formula & method & remark & reaction energy (electronic) [eV] & Gibbs free energy of reaction at 200 °C and 1 bar partial pressure of each gas [eV] & Gibbs free energy of reaction at 300 °C and 1 bar partial pressure of each gas [eV] & Gibbs free energy of reaction at 400 °C and 1 bar partial pressure of each gas [eV] \\
\hline
the reaction 5 TiCpCl3(g) + 7 SiH3CH3(g) → Ti5Si3(s) + 5 CpH(g) + 7/2 C2H4(g) + 4 SiH3Cl(g) + 11 HCl(g) & r2SCAN+rVV10//rev-vdW-DF2 & this method missed its lab check, putting depositions too far uphill & 22.96 & 15.09 & 13.61 & 12.13 \\